Calculated properties

formula, symmetry, system, theory, remark, result
Mo2TaO6, "P-42_1m, No. 113", -, r2SCAN+U, the magnetic order is undecided, maximum magnetic moment on an individual atom 1.66 μB; magnetization 0.00 T; magnetic energy difference ΔE = E_other − E_FM (lowest-energy other order) -2 meV per magnetic atom
AuBa2As, "Fm-3m, No. 225", (1 1 1) surface plane, r2SCAN, -, E_vac − E_VBM 3.1 eV
PdBiLaS5, "P2_1/c, No. 14", -, r2SCAN+rVV10, -, theoretical direct band gap 0.71 eV
FeO2, "Pbcn, No. 60", "double counting: fixed, bands: pbesol, kelvin: 600", "PBEsol+DMFT at 600 K with a fixed double counting, paramagnetic", -, theoretical paramagnetic-phase band gap from dynamical mean-field theory 0.0 eV; largest PM-state long-lived site magnetic moment along one axis calculated with DMFT 2.14 μB; highest DMFT-calculated instantaneous local moment along the quantization axis 2.61 μB
Rb3SbTe3Se, "R3m, No. 160", -, r2SCAN+rVV10, -, elastic shear modulus 4 GPa; elastic modulus (E) 10 GPa
InMgSi, "P-1, No. 2", -, r2SCAN, -, E_form 0.0 eV atom⁻¹
Sn3Ge2, "P-1, No. 2", -, r2SCAN, -, cell volume per atom 30 Å³ per atom
ZrNiAl-type RuScSi, -, -, r2SCAN, -, bulk modulus 170 GPa
AsTeF, "P-1, No. 2", -, r2SCAN+rVV10, -, net magnetization 0.0 μB per atom
RuCu2S3, "Pc, No. 7", -, r2SCAN+rVV10, -, net magnetization 0.0 μB per atom
Al2Fe2YLaSr2O11, "P4/mmm, No. 123", -, r2SCAN+U, -, cell volume per atom 12 Å³ per atom
Ni2ZrS4, P63/mmc, -, r2SCAN+rVV10, -, density 4.59 g/cm3; E_compound − E_competing phases 143 meV atom⁻¹; E_coh 4.93 eV atom⁻¹; N(E_F) 0.60 per eV per atom